DFT results

## C8H28F6N2O4V2 (#2), at 0.5 GPa
rVV10 results
net moment: 0.04 μB/atom